Calculated properties

1. Er3Pd8Sb4 (space group Fm-3m): r2SCAN imaginary part of the dielectric constant due to interband transitions at 0.5 eV 66, imaginary part of the dielectric constant due to interband transitions at 0.75 eV 41, imaginary part of the dielectric constant due to interband transitions at 1 eV 40, imaginary part of the dielectric constant due to interband transitions at 1.25 eV 29, imaginary part of the dielectric constant due to interband transitions at 1.5 eV 17, imaginary part of the dielectric constant due to interband transitions at 2 eV 13
2. MgHfPd (space group P4/nmm): r2SCAN imaginary part of the dielectric constant due to interband transitions at 3 eV 14, imaginary part of the dielectric constant due to interband transitions at 5 eV 6.8